Calculated properties

| compound | space group | functional | screened Coulomb repulsion μ |
|---|---|---|---|
| tetragonal Ni2ZrSi2 | I4/mmm | a calculation of the electrons' pair interaction (RPA screening on LDA's bands) | 0.31 |